Computed values

Compound, Space group, Method, Bulk modulus B0 [GPa]
Sr5CaZn6 intermetallic, Cmmm, PET-MAD-S 1.6 (machine-learned potential), 30